Computed values

Crystal, Case, Theory, Remark, Common logarithm of k_des in s⁻¹ for the molecularly adsorbed species leaving intact at 150 °C, Common logarithm of k_des in s⁻¹ for the molecularly adsorbed species leaving intact at 250 °C, Common logarithm of k_des in s⁻¹ for the molecularly adsorbed species leaving intact at 350 °C
methylated amorphous SiO₂ with 2.8 × 10¹⁴ Si-CH₃/cm² and 1.4 × 10¹⁴ OH/cm² (SiOCH model), "tricarbonyl(trimethylenemethane)ruthenium adsorbed on a full inhibitor layer of butanoic acid (bound by nPrCOOH + OH* → C4H7O2* + H2O; 0.7 per nm²), 1.45 nm² supercell", transition-state theory on optB88-vdW//r2SCAN+rVV10, not checked against measurements; one patch of a glass that a learned potential made; the slab may have a lower form; with estimated vibrations, 10.2, 11.6, 12.5